Calculated properties

Pd$_3$AgSe$_6$ in #146, neutral Ag antisite on the Pd site (site 1 of 3), periodic cell with 40 atoms by HSE (remark: doubtful) -> DOS near E$_F$ (about ±0.4 eV) 0.347 states/eV per atom
Ag$_3$Zn$_3$Al in #176, neutral Zn antisite on the Al site, periodic cell with 28 atoms by r2SCAN+SOC (remark: doubtful) -> DOS near E$_F$ (about ±0.4 eV) 0.224 states/eV per atom